Calculated properties

Formula; Case; Method; Remark; Normal stress along the film's 6.91 Å in-plane cell edge for bulk material under identical strain (compression negative) [GPa]; σ22 for bulk material strained to match the film (axis 2 in-plane and perpendicular to the 6.91 Å cell edge, tension positive) [GPa]; abs(σxy) of the bulk at equal strain (x ∥ 6.91 Å cell edge, xy = film plane) [GPa]
isolated slab with 5 metal-atom layers built from bulk Fm-3m HfO2 in the (111) orientation; at -3% biaxial strain, bare, held to its symmetry; r2SCAN+rVV10; not checked against measurements; -11.05; -11.09; 0.04